DFT results

| compound | space group | system | functional | density of states within about 0.4 eV of the Fermi level [states/eV per atom] |
|---|---|---|---|---|
| Nb<sub>2</sub>VMo<sub>5</sub> | I4/mmm, #139 | tantalum-for-niobium substitution (Ta<sub>Nb</sub>), 25% Ta | GGA-PBEsol | 0.626 |